{"formula": "fluorite-type cobalt disilicide", "sg": "No. 225", "xc": "rSCAN", "calculated band-gap energy [eV]": 0.0}
{"formula": "rhombohedral CaGe₃Mn₃O₁₂Si", "sg": "No. 148", "xc": "PBE0", "remark": "not the ground state", "calculated band-gap energy [eV]": 3.5}
{"formula": "CsDyO2", "sg": "R-3m", "xc": "HSE", "calculated band-gap energy [eV]": 0.0}
{"formula": "C12H14Cl2N2O8", "sg": "P-1", "case": "at 3 GPa", "xc": "GW (G₀W₀@r²SCAN)", "calculated band-gap energy [eV]": 6.1}
{"formula": "rhombohedral AsBGaP", "sg": "No. 160", "xc": "DD-RSH-CAM", "calculated band-gap energy [eV]": 1.3}
{"formula": "cubic ordered SrTe₀.₇₅S₀.₂₅", "sg": "No. 221", "case": "+2% axial strain along [001] at fixed cross-section", "xc": "LDA", "calculated band-gap energy [eV]": 1.6}
{"formula": "tetragonal CuFeSb", "sg": "No. 129", "xc": "HSE", "calculated band-gap energy [eV]": 0.0}
{"formula": "tetragonal vanadium(III) oxyfluoride", "sg": "No. 92", "xc": "HSE03", "calculated band-gap energy [eV]": 2.2}
{"formula": "Pb2TaO4", "sg": "I4/mmm", "xc": "HSE03", "calculated band-gap energy [eV]": 0.0}
{"formula": "monoclinic Be₃Ge₄MgP₈", "sg": "No. 5", "case": "under biaxial strain of -0.75% in the (001) plane", "xc": "GLLB-SC", "calculated band-gap energy [eV]": 1.7}
{"formula": "monoclinic Pb₅Se₆Zn", "sg": "No. 12", "case": "+2% uniaxial deformation along [001]", "xc": "evGW0@PBEsol", "calculated band-gap energy [eV]": 0.8}
{"formula": "Mo4PtNi", "sg": "P2/m", "xc": "HSE", "calculated band-gap energy [eV]": 0.0}
{"formula": "tetragonal In₃Mn₂Pt", "sg": "No. 123", "xc": "PBEsol+SOC", "calculated band-gap energy [eV]": 0.0}
{"formula": "orthorhombic Au₅Ir", "sg": "No. 65", "xc": "BLYP", "calculated band-gap energy [eV]": 0.0}
{"formula": "orthorhombic AlB₃N₃P", "sg": "No. 44", "xc": "r²SCAN+D3(BJ)", "calculated band-gap energy [eV]": 0.0}
{"formula": "trigonal Al₄Cu₅Pt", "sg": "No. 156", "case": "-3.6% equibiaxial strain in (0001), other strain components zero", "xc": "HSE", "calculated band-gap energy [eV]": 0.0}